Simulation summary

Formula; Symmetry; Theory; Remark; Elastic stiffness coefficient c11 [GPa]; Elastic stiffness coefficient c12 [GPa]; Elastic stiffness coefficient c13 [GPa]; Elastic stiffness coefficient c33 [GPa]; Elastic stiffness coefficient c44 [GPa]
ScNaSSe; #160; SevenNet-l3i5 (machine-learned potential); doubtful: the cell is unstable against strain in DFT; 76.00; 28.57; 23.93; 97.31; -18.11